zinc-blende ZnTe (carriers: both) was studied in full matrix elements in PBEsol, on HSE06's bands, where its electron mobility from full matrix elements equals 1200 cm²/(V s) and its hole mobility from full matrix elements equals 140 cm²/(V s).
the calcium zinc arsenide CaZn2As2 (P-3m1, No. 164) was studied in full matrix elements in PBEsol, on HSE06's bands, where its electron mobility from full matrix elements equals 210 cm²/(V s).
Cu2CdSiTe2S2 (C2) was studied in full matrix elements in PBEsol, on HSE06's bands, where its electron mobility from full matrix elements equals 870 cm²/(V s).
Within full matrix elements in PBEsol, on HSE06's bands, HgAs2O6 (P-31m, No. 162) is found to have an electron mobility from full matrix elements of 190 cm²/(V s).
Within full matrix elements in PBEsol, on HSE06's bands, chalcopyrite LiInSe2 (I-42d, No. 122) is found to have an electron mobility from full matrix elements of 230 cm²/(V s).
Within full matrix elements in PBEsol, on HSE06's bands, PbCl2-type BaBrCl (Pnma, No. 62) is found to have an electron mobility from full matrix elements of 16 cm²/(V s) and a hole mobility from full matrix elements of 4 cm²/(V s).
the cadmium zinc telluride CdZnTe2 (I-42d, No. 122) (carriers: electrons) was studied in full matrix elements in PBEsol, on HSE06's bands, where its electron mobility from full matrix elements equals 1400 cm²/(V s).
Within full matrix elements in PBEsol, on HSE06's bands, defect chalcopyrite CdGa2S4 is found to have an electron mobility from full matrix elements of 270 cm²/(V s).
the mercury beryllium selenide HgBeSe2 (I-42d, No. 122) was studied in full matrix elements in PBEsol, on HSE06's bands, where its electron mobility from full matrix elements equals 420 cm²/(V s).
Within full matrix elements in PBEsol, on HSE06's bands, CdAlAsSe (R3m, No. 160) (carriers: electrons) is found to have an electron mobility from full matrix elements of 1300 cm²/(V s).
Within full matrix elements in PBEsol, on HSE06's bands, Cd2ZnS3 (Imm2) is found to have an electron mobility from full matrix elements of 430 cm²/(V s).
Ga2SiTe (P-4m2, No. 115) (carriers: electrons) was studied in full matrix elements in PBEsol, on HSE06's bands, where its electron mobility from full matrix elements equals 520 cm²/(V s).